Within DFT-r2SCAN, BaO$_{10}$Si$_{3}$Y$_{2}$ (P2$_{1}$/m) (300 K) is found to have a cubic anharmonic force as a percentage of the harmonic force at classical thermal displacements of 13, a 100 × τ$_{4ph}$⁻¹/τ$_{total}$⁻¹ for heat-carrying modes of 8 and a coherence contribution to lattice thermal conductivity in percent of 12. Within DFT-r2SCAN, BRh$_{6}$Ti$_{2}$ (Fm$\bar{3}$m) is found to have a maximum phonon energy of 84 meV. Within DFT-r2SCAN, CNb$_{10}$Si$_{6}$ (P$\bar{3}$1m) is found to have a mean coefficient of linear thermal expansion at 100 K of 3.1 10⁻⁶/K, a mean coefficient of linear thermal expansion at 200 K of 5.4 10⁻⁶/K, a mean coefficient of linear thermal expansion at 300 K of 6.3 10⁻⁶/K, a mean coefficient of linear thermal expansion at 400 K of 6.7 10⁻⁶/K, a mean coefficient of linear thermal expansion at 500 K of 6.9 10⁻⁶/K and a mean coefficient of linear thermal expansion at 700 K of 7.1 10⁻⁶/K. Within DFT-r2SCAN, GeSbTi (P4/nmm) is found to have a Ti RMS displacement per axis at 0 K of 0.041 Å, a Ge RMS displacement per axis at 0 K of 0.039 Å and a Sb RMS displacement per axis at 0 K of 0.035 Å. iron diantimonide (FeSb$_{2}$) (Pnnm) was studied in DFT-r2SCAN, where its Fe rms displacement from equilibrium along a, ⟨u_a²⟩^(1/2), at 298 K equals 0.070 Å, its √⟨u_b²⟩ of Fe at 298 K equals 0.068 Å, its square root of the c-axis mean-square displacement (MSD) of Fe at 298 K equals 0.077 Å, its Sb rms displacement from equilibrium along a, ⟨u_a²⟩^(1/2), at 298 K equals 0.076 Å, its √⟨u_b²⟩ of Sb at 298 K equals 0.075 Å and its square root of the c-axis mean-square displacement (MSD) of Sb at 298 K equals 0.082 Å. Within DFT-r2SCAN, CN$_{4}$Sr$_{4}$ (Pnma) is found to have a phonon cutoff frequency of 2059 cm⁻¹, a highest long-wavelength LO phonon frequency ω$_{LO}$ of 2059 cm⁻¹, an average phonon frequency of 334 cm⁻¹, a θ$_{D}$ (from mean phonon frequency) of 640 K, a maximum phonon gap of 716 cm⁻¹ and a ZPVE of 62.1 meV/atom. Within r²SCAN+U, LuO$_{6}$V$_{2}$ (P$\bar{1}$) (600 K) is found to have a κ$_{ph}$ of 2.6 W/mK, a lattice contribution to thermal conductivity in the isotopically pure limit of 2.6 W/mK, a κ$_{ph}$ with boundary scattering for 100 nm grains of 2.2 W/mK, a lattice contribution to the thermal diffusivity of 0.80 mm²/s, an isochoric heat capacity Cv of 3.24 MJ/(m³ K) and a specific-heat-weighted anharmonic phonon linewidth in percent of frequency of 4.9. Within HSE06 + spin-orbit coupling, mobile electrons in Ba$_{2}$Bi$_{2}$Mg (Ibam) is found to have a peak thermoelectric power factor per relaxation time at 300 K for a thermopower magnitude of 100 μV/K or more of 6.0 ×10¹⁰ W/(m K² s). Within r²SCAN+rVV10 and r²SCAN, Cl$_{6}$Cs$_{2}$HgPd (I4/mmm) is found to have a strongest infrared line wavenumber of 314 cm⁻¹, a maximum IR mode intensity of 554 km/mol, a total IR intensity of 981 km/mol and a maximum polar-mode LO frequency ω$_{LO}$ of 339 cm⁻¹. Within r²SCAN + spin-orbit coupling, CuHgInTe$_{3}$ (Cm) (remark: The undoped crystal's own electrons and holes change the coefficient by 10 μV/K or more up to 10¹⁹ per cm³ at 300 K, up to 10¹⁹ at 600 K and up to 10²⁰ at 900 K, and the second set's often at heavier doping and lower temperature too. Those values, of which some even have their sign reversed, hang on the gap, and on giving electrons and holes the same relaxation time. r2SCAN usually makes a gap too narrow. HSE06 gives these bands a gap of 0.34 eV) is found to have a 300 K intrinsic carrier concentration of 6.5e+17 per cm³, a 600 K intrinsic carrier concentration of 2.9e+18 per cm³ and a 900 K intrinsic carrier concentration of 8.1e+18 per cm³. AsSY (Pnma) was studied in DFT-r2SCAN, where its Y rms displacement from equilibrium along a, ⟨u_a²⟩^(1/2), at 298 K equals 0.080 Å, its √⟨u_b²⟩ of Y at 298 K equals 0.072 Å, its square root of the c-axis mean-square displacement (MSD) of Y at 298 K equals 0.073 Å, its As rms displacement from equilibrium along a, ⟨u_a²⟩^(1/2), at 298 K equals 0.081 Å, its √⟨u_b²⟩ of As at 298 K equals 0.079 Å and its square root of the c-axis mean-square displacement (MSD) of As at 298 K equals 0.078 Å. Within DFT-r2SCAN, Lu$_{3}$O$_{7}$Ru (Amm2) (300 K) is found to have a phonon frequency at 50% of cumulative κ$_{lat}$ (grain size 100 nm) of 63 cm⁻¹ and a phonon frequency at 90% of cumulative κ$_{lat}$ (grain size 100 nm) of 259 cm⁻¹. Holes in silica (SiO$_{2}$) (P2$_{1}$/c) was studied in HSE06 + spin-orbit coupling, where its Seebeck coefficient at 600 K and a carrier concentration of 1e+18 cm⁻³ equals 760 μV K⁻¹, its Seebeck coefficient at 600 K and a carrier concentration of 1e+19 cm⁻³ equals 562 μV K⁻¹, its Seebeck coefficient at 600 K and a carrier concentration of 1e+20 cm⁻³ equals 366 μV K⁻¹ and its Seebeck coefficient at 600 K and a carrier concentration of 1e+21 cm⁻³ equals 185 μV K⁻¹. BaSr$_{5}$Te$_{6}$ (C2/m) was studied in r²SCAN + spin-orbit coupling, where its undoped electrical conductivity over relaxation time along the best-conducting direction at 900 K equals 0.00011 ×10¹⁸ per Ω m s, its σ$_{2}$/τ (undoped, 900 K) equals 0.00011 ×10¹⁸ per Ω m s and its smallest principal value of intrinsic σ/τ at 900 K equals 0.00011 ×10¹⁸ per Ω m s. aluminum sulfide (Al$_{2}$S$_{3}$) (R$\bar{3}$c) was studied in DFT-r2SCAN, where its phonon cutoff frequency equals 487 cm⁻¹, its highest long-wavelength LO phonon frequency ω$_{LO}$ equals 487 cm⁻¹, its average phonon frequency equals 278 cm⁻¹, its θ$_{D}$ (from mean phonon frequency) equals 534 K, its maximum phonon gap equals 0 cm⁻¹ and its ZPVE equals 51.8 meV/atom. Within DFT-r2SCAN, aluminum tantalate (AlTaO$_{4}$) (I4$_{1}$/a) is found to have an Al RMS displacement per axis at 0 K of 0.043 Å, a Ta RMS displacement per axis at 0 K of 0.026 Å and an O RMS displacement per axis at 0 K of 0.051 Å. Within r²SCAN+U, Ba2FeUO6 (Fm-3m) (at 300 K) is found to have a frequency below which phonons contribute 50% of κ$_{L}$ of 76 cm⁻¹ and a frequency below which phonons contribute 90% of κ$_{L}$ of 282 cm⁻¹. Within HSE06 + spin-orbit coupling, electrons in Al8C3N4 (R-3m) is found to have a Seebeck coefficient at 600 K and a carrier concentration of 1e+18 cm⁻³ of -10 μV K⁻¹, a Seebeck coefficient at 600 K and a carrier concentration of 1e+19 cm⁻³ of -10 μV K⁻¹, a Seebeck coefficient at 600 K and a carrier concentration of 1e+20 cm⁻³ of -10 μV K⁻¹ and a Seebeck coefficient at 600 K and a carrier concentration of 1e+21 cm⁻³ of -20 μV K⁻¹. Within DFT-r2SCAN, chalcopyrite AgGaSe2 (I-42d) is found to have a percent change in lattice parameter a per 1% change in volume of 0.28 and a percentage lattice strain Δc/c at 1% volume dilatation of 0.45. Within DFT-r2SCAN, Ba3SrO4 (Cmmm) is found to have a Ba rms displacement from equilibrium along a, ⟨u_a²⟩^(1/2), at 298 K of 0.094 Å, a √⟨u_b²⟩ of Ba at 298 K of 0.094 Å, a square root of the c-axis mean-square displacement (MSD) of Ba at 298 K of 0.092 Å, a Sr rms displacement from equilibrium along a, ⟨u_a²⟩^(1/2), at 298 K of 0.093 Å, a √⟨u_b²⟩ of Sr at 298 K of 0.093 Å and a square root of the c-axis mean-square displacement (MSD) of Sr at 298 K of 0.099 Å. Within r²SCAN+rVV10, AgCaTe$_{3}$Y (Pnma) is found to have an Y rms displacement from equilibrium along a, ⟨u_a²⟩^(1/2), at 298 K of 0.105 Å, a √⟨u_b²⟩ of Y at 298 K of 0.094 Å, a square root of the c-axis mean-square displacement (MSD) of Y at 298 K of 0.105 Å, a Te rms displacement from equilibrium along a, ⟨u_a²⟩^(1/2), at 298 K of 0.104 Å, a √⟨u_b²⟩ of Te at 298 K of 0.100 Å and a square root of the c-axis mean-square displacement (MSD) of Te at 298 K of 0.110 Å. Within r²SCAN + spin-orbit coupling, holes in O$_{6}$PtY$_{2}$Zn (P2$_{1}$/c) is found to have a Seebeck coefficient at 300 K and a carrier concentration of 1e+18 cm⁻³ of 627 μV K⁻¹, a Seebeck coefficient at 300 K and a carrier concentration of 1e+19 cm⁻³ of 430 μV K⁻¹, a Seebeck coefficient at 300 K and a carrier concentration of 1e+20 cm⁻³ of 242 μV K⁻¹ and a Seebeck coefficient at 300 K and a carrier concentration of 1e+21 cm⁻³ of 89 μV K⁻¹. Al$_{4}$BaO$_{7}$ (Pmn2$_{1}$) was studied in DFT-r2SCAN, where its volume per atom equals 13 Å³/atom. Within DFT-r2SCAN, Cr$_{2}$GaO$_{8}$Rb (C2/m) is found to have a Rb rms displacement from equilibrium along a, ⟨u_a²⟩^(1/2), at 298 K of 0.181 Å, a √⟨u_b²⟩ of Rb at 298 K of 0.151 Å, a square root of the c-axis mean-square displacement (MSD) of Rb at 298 K of 0.117 Å, a Ga rms displacement from equilibrium along a, ⟨u_a²⟩^(1/2), at 298 K of 0.096 Å, a √⟨u_b²⟩ of Ga at 298 K of 0.080 Å and a square root of the c-axis mean-square displacement (MSD) of Ga at 298 K of 0.110 Å.